We ran r²SCAN with spin–orbit coupling on hole-type charge carriers in tetragonal Cu₄SiP₈ (I4₁/a) (remark: The undoped crystal's own electrons and holes change the coefficient by 10 μV/K or more up to 10¹⁸ per cm³ at 900 K, and the second set's often at heavier doping and lower temperature too. Those values hang on the gap, and on giving electrons and holes the same relaxation time. r2SCAN usually makes a gap too narrow. HSE06 gives these bands a gap of 1.91 eV) and found that its highest power factor normalised by the relaxation time at 300 K is 22 ×10¹⁰ W/(m K² s), its highest power factor normalised by the relaxation time at 600 K is 44 ×10¹⁰ W/(m K² s) and its highest power factor normalised by the relaxation time at 900 K is 58 ×10¹⁰ W/(m K² s).
We ran HSE06 with spin–orbit coupling on electrons in BaCu2S2 (Pnma) and found that its highest power factor normalised by the relaxation time at 300 K is 8.5 ×10¹⁰ W/(m K² s), its highest power factor normalised by the relaxation time at 600 K is 22 ×10¹⁰ W/(m K² s) and its highest power factor normalised by the relaxation time at 900 K is 35 ×10¹⁰ W/(m K² s).
We ran HSE06 with spin–orbit coupling on hole-type charge carriers in anatase-type TaON and found that its maximum power factor divided by relaxation time at 600 K with a Seebeck coefficient magnitude of at least 100 μV/K is 19 ×10¹⁰ W/(m K² s).
When hole-type charge carriers in cubic inverse perovskite Ca₃SiO is calculated with r²SCAN with spin–orbit coupling (remark: The undoped crystal's own electrons and holes change the coefficient by 10 μV/K or more up to 10¹⁸ per cm³ at 300 K, up to 10¹⁹ at 600 K and up to 10¹⁹ at 900 K, and the second set's often at heavier doping and lower temperature too. Those values hang on the gap, and on giving electrons and holes the same relaxation time. r2SCAN usually makes a gap too narrow. HSE06 gives these bands a gap of 0.46 eV), the highest power factor normalised by the relaxation time at 300 K is 6.7 ×10¹⁰ W/(m K² s), the highest power factor normalised by the relaxation time at 600 K is 20 ×10¹⁰ W/(m K² s) and the highest power factor normalised by the relaxation time at 900 K is 37 ×10¹⁰ W/(m K² s).